| crystal | system | functional | remark | result |
|---|---|---|---|---|
| a-Si3N4 surface bearing 4.3 NH2 groups and 4.3 NH groups per nm² | reaction Mo(CO)6 → Mo(CO)5* + CO at a full inhibitor layer of octylphosphonic acid (bound by OctPO3H2 + NH2* → PC8H18O3* + NH3; 4.3 per nm²), less one molecule per cell,, cell footprint 1.16 nm², gas pressure set to 10 Pa | transition-state theory on rev-vdW-DF2//r2SCAN+rVV10 | not checked against measurements; a structure isn't fully relaxed; from a constrained structure, not a true saddle; its edge-sharing tetrahedra may be unusually reactive; one patch of a glass that a learned potential made; the reference layer relaxed to a lower form; the slab has a lower form; with estimated vibrations | lg(k/s⁻¹) for the reaction starting from the adsorbed state, 250 °C -45.3 |
| bare Cu(111) | reaction Ru(dmpd)2 → Ru(dmpd)* + dmpd* (Ru(dmpd)2 = bis(2,4-dimethylpentadienyl)ruthenium) at a full inhibitor layer of aniline (bound by aniline → C6H6N* + ½ H2; 5.4 per nm²), less one molecule per cell,, 1.48 nm² cell, gas at 10 Pa | transition-state theory on rev-vdW-DF2//r2SCAN+rVV10 | not checked against measurements; a surface atom is drawn up, over an unknown barrier; from a constrained structure, not a true saddle; the inhibitors move aside, over an unknown barrier; with estimated vibrations | lg(k/s⁻¹) for the reaction starting from the adsorbed state, 250 °C -17.7 |
| amorphous HfO2 with 6.7 OH per nm² | reaction O-[C3H9Si]* + Y(MeCp)3 → O-Y(MeCp)2* + [C3H9Si]MeCp (Y(MeCp)3 = tris(methylcyclopentadienyl)yttrium) at a full inhibitor layer of (dimethylamino)trimethylsilane (bound by SiMe3(NMe2) + H* → SiC3H9* + C2H7N; 2.5 per nm²), less one molecule per cell,, 1.19 nm² cell, gas at 10 Pa | transition-state theory on ωB97M-V//r2SCAN+rVV10 | not checked against measurements; a higher saddle may lie on the way; a spectator ligand has slipped on or left its metal; one patch of a glass that a learned potential made; with estimated vibrations | lg(k/s⁻¹) for the reaction starting from the adsorbed state, 250 °C -24.0 |
| amorphous Si2N2O surface terminated with 1.7 NH2, 3.4 OH and 3.4 NH groups per nm² | reaction N-H* + Ru(PhEt)(Et-chd) → N-Ru(Et-chd)(PhEt·H)* (Ru(PhEt)(Et-chd) = (1-ethyl-1,4-cyclohexadiene)(ethylbenzene)ruthenium), cell footprint 1.18 nm², gas pressure set to 10 Pa | transition-state theory on optB88-vdW//r2SCAN+rVV10 | r2SCAN+rVV10 missed its lab check on sticking probabilities; a lower path may exist; crowded by its periodic images; its edge-sharing tetrahedra may be unusually reactive; one patch of a glass that a learned potential made; the slab has a lower form; with estimated vibrations | lg(k/s⁻¹) for the reaction starting from the adsorbed state, 250 °C -6.2 |
| amorphous SiO2 with 4.1 OH/nm² | reaction [C6H5O3P]H* + Ru(EtCp)2 → [C6H5O3P]Ru(EtCp)* + EtCpH (Ru(EtCp)2 = bis(ethylcyclopentadienyl)ruthenium) at a full inhibitor layer of phenylphosphonic acid (bound by PhPO3H2 + OH* → PC6H6O3* + H2O; 3.4 per nm²), less one molecule per cell,, cell footprint 1.45 nm², gas pressure set to 10 Pa | transition-state theory on ωB97M-V//r2SCAN+rVV10 | not checked against measurements; an unconfirmed saddle; one patch of a glass that a learned potential made; the slab has a lower form; with estimated vibrations | lg(k/s⁻¹) for the reaction starting from the adsorbed state, 250 °C -16.0 |
| wurtzite CoO(0001) with 5.7 bridging OH per nm² (a model of native cobalt oxide) | reaction O-H* + Ru(tmm)(CO)3 → O-Ru(CO)3(tmm·H)* (Ru(tmm)(CO)3 = tricarbonyl(trimethylenemethane)ruthenium) at a full inhibitor layer of aniline (bound by aniline + OH* → C6H6N* + H2O; 3.6 per nm²), less one molecule per cell,, cell footprint 1.40 nm², gas pressure set to 10 Pa | transition-state theory on HSE06-D3(BJ)//r2SCAN+rVV10 | not checked against measurements; a higher saddle may lie on the way; an unconfirmed saddle; with estimated vibrations | lg(k/s⁻¹) for the reaction starting from the adsorbed state, 250 °C 0.5 |
| Ru(0001) (clean surface) | reaction [C6H5O]* + Hf(NMe2)4 → NMe2* + [C6H5O]Hf(NMe2)3* (Hf(NMe2)4 = tetrakis(dimethylamido)hafnium) at a full inhibitor layer of phenol (bound by phenol → C6H5O* + ½ H2; 2.5 per nm²), less one molecule per cell,, cell footprint 1.57 nm², gas pressure set to 10 Pa | transition-state theory on optB88-vdW//r2SCAN+rVV10 | not checked against measurements; an unconfirmed saddle; with estimated vibrations | lg(k/s⁻¹) for the reaction starting from the adsorbed state, 250 °C 0.2 |
| Cu2O(100) with 5.6 bridging OH/nm² (model of native copper oxide) | reaction O-H* + MoO2(acac)2 → O-MoO(OH)(acac)2* (MoO2(acac)2 = bis(acetylacetonato)dioxomolybdenum), cell footprint 1.43 nm², gas pressure set to 10 Pa | transition-state theory on rev-vdW-DF2//r2SCAN+rVV10 | this method missed its lab check on sticking probabilities; a higher saddle may lie on the way; an unconfirmed saddle; crowded by its periodic images; from a constrained structure, not a true saddle; with estimated vibrations | lg(k/s⁻¹) for the reaction starting from the adsorbed state, 250 °C 3.2 |
| bare TiN(100) | reaction Ru(cymene)(chd) → Ru(chd)* + cymene* (Ru(cymene)(chd) = (1,3-cyclohexadiene)(p-cymene)ruthenium) at a full inhibitor layer of bis(dimethylamino)dimethylsilane (bound by SiMe2(NMe2)2 → SiC4H12N* + C2H6N*; 1.1 per nm²), 1.78 nm² cell, gas at 10 Pa | transition-state theory on optB88-vdW//r2SCAN+rVV10 | not checked against measurements; from a constrained structure, not a true saddle; its electronic state is in doubt; with estimated vibrations | lg(k/s⁻¹) for the reaction starting from the adsorbed state, 250 °C -35.7 |
| W(110) (clean surface) | reaction HfCp2Cl2 → C10H9Cl2Hf* + H* (by C-H scission; HfCp2Cl2 = dichlorobis(cyclopentadienyl)hafnium) at a full inhibitor layer of butanethiol (bound by BuSH → C4H9S* + ½ H2; 6.1 per nm²), cell footprint 1.48 nm², gas pressure set to 10 Pa | transition-state theory on optB88-vdW//r2SCAN+rVV10 | not checked against measurements; from a constrained structure, not a true saddle; the inhibitors move aside, over an unknown barrier; with estimated vibrations | lg(k/s⁻¹) for the reaction starting from the adsorbed state, 250 °C -57.0 |
| bare Co(0001) | reaction HfCp2Me2 → Hf(C5H5)2Me* + Me* (HfCp2Me2 = bis(cyclopentadienyl)dimethylhafnium), 0.84 nm² cell, gas at 10 Pa | transition-state theory on optB88-vdW//r2SCAN+rVV10 | r2SCAN+rVV10 missed its lab check on sticking probabilities; an approximate top, which may be no true saddle; crowded by its periodic images; with estimated vibrations | lg(k/s⁻¹) for the reaction starting from the adsorbed state, 250 °C 10.6 |
| a-WO3 surface (4.1 OH nm⁻²) representing the native oxide of tungsten | reaction O-H* + MoO2Cl2 → O-MoO2Cl* + HCl at a full inhibitor layer of butylphosphonic acid (bound by BuPO3H2 + OH* → PC4H10O3* + H2O; 1.4 per nm²), less one molecule per cell,, cell footprint 1.46 nm², gas pressure set to 10 Pa | transition-state theory on HSE06-D3(BJ)//r2SCAN+rVV10 | not checked against measurements; a lower path may exist; from a constrained structure, not a true saddle; one patch of a glass that a learned potential made; the constraint may raise the top; with estimated vibrations | lg(k/s⁻¹) for the reaction starting from the adsorbed state, 400 °C 6.8 |
| adsorbate-free Ge(100) with p(2×2) dimer buckling | reaction Si3H8 → SiH2(SiH3)* + SiH3*, cell footprint 1.28 nm², gas pressure set to 10 Pa | transition-state theory on HSE06-D3(BJ)//r2SCAN+rVV10 | r2SCAN+rVV10 missed its lab check on sticking probabilities; a lower path may exist; with estimated vibrations | lg(k/s⁻¹) for the reaction starting from the adsorbed state, 250 °C 2.4 |
| amorphous Al2O3 with 7.2 OH/nm² | reaction O-H* + GaCl3 → O-GaCl2* + HCl, cell footprint 1.11 nm², gas pressure set to 10 Pa | transition-state theory on rev-vdW-DF2//r2SCAN+rVV10 | this method missed its lab check on sticking probabilities; includes a surface proton's move; one patch of a glass that a learned potential made; other bonds change too; the saddle covers only part of the step; the slab has a lower form | lg(k/s⁻¹) for the reaction starting from the adsorbed state, 250 °C 1.0 |
| hydroxylated (0001) face of hexagonal La2O3 at an areal OH density of 10.0 nm⁻² | reaction O-H* + Ru(dmbd)(CO)3 → O-Ru(CO)3(dmbd·H)* (Ru(dmbd)(CO)3 = tricarbonyl(2,3-dimethylbutadiene)ruthenium), cell footprint 1.20 nm², gas pressure set to 10 Pa | transition-state theory on ωB97M-V//r2SCAN+rVV10 | r2SCAN+rVV10 missed its lab check on sticking probabilities; a lower path may exist; other bonds change too; the slab has a lower form; the surface has many forms, and lower ones may exist; with estimated vibrations | lg(k/s⁻¹) for the reaction starting from the adsorbed state, 250 °C -7.0 |
| Si0.5Ge0.5(100)(2×1) at 1 ML H coverage (one H on each dimer atom) | reaction Ge-H* + SiCl4 → Ge-SiCl3* + HCl, cell footprint 1.22 nm², gas pressure set to 10 Pa | transition-state theory on HSE06-D3(BJ)//r2SCAN+rVV10 | r2SCAN+rVV10 missed its lab check on sticking probabilities; one random arrangement of the alloy; other bonds change too; with estimated vibrations | lg(k/s⁻¹) for the reaction starting from the adsorbed state, 250 °C -5.4 |
| Si(100)-(2×1), with one H on each dimer atom | reaction Si-H* + Ru(dmpd)2 → Si-Ru(dmpd)* + Hdmpd (with further changes of bonds; Ru(dmpd)2 = bis(2,4-dimethylpentadienyl)ruthenium), 1.18 nm² cell, gas at 10 Pa | transition-state theory on optB88-vdW//r2SCAN+rVV10 | r2SCAN+rVV10 missed its lab check on sticking probabilities; a lower path may exist; crowded by its periodic images; the saddle may be that of another motion | lg(k/s⁻¹) for the reaction starting from the adsorbed state, 250 °C 2.2; log10 of the reverse rate constant in s⁻¹ at 250 °C 3.7; lg of the reactive collision probability at the surface at 250 °C -8.5 |
| disordered RuO2 layer on Ru(0001), with 3.8 OH per nm² (a model of ruthenium's native oxide) | reaction hexyne → C6H9* + H* (by C-H scission; hexyne = 3-hexyne), 1.57 nm² cell, gas at 10 Pa | transition-state theory on rev-vdW-DF2//r2SCAN+rVV10 | this method missed its lab check on sticking probabilities; its electronic state is in doubt; one patch of a glass that a learned potential made; with estimated vibrations | lg(k/s⁻¹) for the reaction starting from the adsorbed state, 250 °C 2.9 |
| Pt(111) (clean surface) | reaction [C5H4N]* + Ru(tmm)(CO)3 → [C5H4N]Ru(tmm)(CO)2* + CO (Ru(tmm)(CO)3 = tricarbonyl(trimethylenemethane)ruthenium) at a full inhibitor layer of pyridine (bound by pyridine → C5H4N* + ½ H2; 4.2 per nm²), less one molecule per cell,, cell footprint 1.67 nm², gas pressure set to 10 Pa | transition-state theory on rev-vdW-DF2//r2SCAN+rVV10 | not checked against measurements; from a constrained structure, not a true saddle; with estimated vibrations | lg(k/s⁻¹) for the reaction starting from the adsorbed state, 250 °C -24.6 |
| model native oxide of Mo: a-MoO3, 4.1 OH nm⁻² | reaction [C2H3O2]* + MoCl5 → Cl* + [C2H3O2]MoCl4* at a full inhibitor layer of acetic acid (bound by AcOH + OH* → C2H3O2* + H2O; 4.1 per nm²), less one molecule per cell,, cell footprint 1.46 nm², gas pressure set to 10 Pa | transition-state theory on HSE06-D3(BJ)//r2SCAN+rVV10 | not checked against measurements; an unconfirmed saddle; one patch of a glass that a learned potential made; the reference layer relaxed to a lower form; with estimated vibrations | lg(k/s⁻¹) for the reaction starting from the adsorbed state, 400 °C 4.7 |
| bare Mo(110) | reaction InCp → In* + C5H5* (InCp = (cyclopentadienyl)indium) at a full inhibitor layer of (dimethylamino)trimethylsilane (bound by SiMe3(NMe2) → SiC5H14N* + ½ H2; 2.0 per nm²), 1.54 nm² cell, gas at 10 Pa | transition-state theory on rev-vdW-DF2//r2SCAN+rVV10 | not checked against measurements; a higher saddle may lie on the way; from a constrained structure, not a true saddle; the inhibitors move aside, over an unknown barrier; the top may be a constrained point on the way into the layer; with estimated vibrations | lg(k/s⁻¹) for the reaction starting from the adsorbed state, 250 °C 5.9 |